Computed values

amorphous InGaZnO4 (cooled at 270 K/ps), In atom (neighbours O at 2.11, 2.20, 2.22 and 2.49 Å; nearest metal Zn at 2.80 Å; 3.05 Å from the defect) with the most spin in its sphere at an O vacancy holding one H (charge 0; as H on metal; the missing O was bonded to 2 In and 2 Zn; nearest metals Zn at 1.7 Å, Zn at 1.7 Å, In at 2.7 Å, Ga at 3.0 Å and In at 3.2 Å) by DFT-r2SCAN (remark: not checked against measurements; a learned potential made the glass; the structure isn't a minimum in HSE06; it may ionize in a larger cell; this method's Ga and In couplings were 30 to 70% too small in two measured radicals; the isotropic part lacks core polarization; this form is never the stable one in HSE06) -> isotropic ¹¹⁵In hyperfine coupling 5696 MHz, principal ¹¹⁵In hyperfine value (smallest in size) 5615 MHz, principal ¹¹⁵In hyperfine value (middle in size) 5620 MHz, principal ¹¹⁵In hyperfine value (largest in size) 5852 MHz
amorphous mixed oxide of indium, gallium and zinc in the atomic proportions 3:1:1, In atom (neighbours O at 2.06, 2.10, 2.11, 2.12 and 2.24 Å; nearest metal In at 3.19 Å; 2.28 Å from the defect) at an O vacancy (charge +1; the missing O was bonded to 4 In; nearest metals In at 2.2 Å, In at 2.2 Å, In at 2.3 Å, In at 2.3 Å and Ga at 3.8 Å) by LAK on r2SCAN geometries (remark: not checked against measurements; a learned potential made the glass; it may ionize in a larger cell; the isotropic part lacks core polarization; this form is never the stable one in HSE06) -> isotropic ¹¹⁵In hyperfine coupling 50.6 MHz, principal ¹¹⁵In hyperfine value (smallest in size) 46.7 MHz, principal ¹¹⁵In hyperfine value (middle in size) 48.1 MHz, principal ¹¹⁵In hyperfine value (largest in size) 56.9 MHz
amorphous mixed oxide of indium, gallium and zinc in the atomic proportions 4:1:1, In atom (neighbours O at 2.08, 2.19, 2.20, 2.21 and 2.25 Å; nearest metal Zn at 3.01 Å; 5.06 Å from the defect) at an O vacancy (charge +1; the missing O was bonded to 2 In and 1 Ga; nearest metals In at 1.9 Å, In at 2.0 Å, Ga at 2.8 Å, In at 3.2 Å and In at 4.0 Å) by LAK on r2SCAN geometries (remark: not checked against measurements; a learned potential made the glass; it may ionize in a larger cell; the isotropic part lacks core polarization; this form is never the stable one in HSE06) -> isotropic ¹¹⁵In hyperfine coupling 71.6 MHz, principal ¹¹⁵In hyperfine value (smallest in size) 70.4 MHz, principal ¹¹⁵In hyperfine value (middle in size) 70.6 MHz, principal ¹¹⁵In hyperfine value (largest in size) 73.8 MHz
amorphous InGaO_x (In/Ga = 1/2), In atom (neighbours O at 2.08, 2.10, 2.13 and 2.20 Å; nearest metal Ga at 3.16 Å; 2.15 Å from the defect) at an O vacancy (charge +1; the missing O was bonded to 1 In and 2 Ga; nearest metals Ga at 1.7 Å, In at 2.1 Å, Ga at 2.5 Å, In at 3.1 Å and Ga at 3.6 Å) by LAK on r2SCAN geometries (remark: not checked against measurements; a learned potential made the glass; the isotropic part lacks core polarization; this form is never the stable one in HSE06) -> isotropic ¹¹⁵In hyperfine coupling 1285 MHz, principal ¹¹⁵In hyperfine value (smallest in size) 1230 MHz, principal ¹¹⁵In hyperfine value (middle in size) 1231 MHz, principal ¹¹⁵In hyperfine value (largest in size) 1394 MHz